Calculated properties

formula	case	functional	remark	⁷Li isotropic hyperfine coupling constant [MHz]	dipolar HFCC A_dip of ⁷Li (A∥ = A_iso + 2A_dip) [MHz]	⁷Li quadrupole coupling constant (QCC) [MHz]	local spin population from Voronoi analysis [electrons]
α-quartz silicon(IV) oxide	Ga_Si–Li_i pair, charge -1, spin 1/2, about C1 symmetry, nucleus: Li with 4 O at 1.80 to 2.05 Å and 1 Si at 2.63 Å, part of the defect, 2.74 Å from the atom with the most spin	PBEsol on HSE06 geometries	this charge is never the stable one	3.06	0.79	-0.21	0.006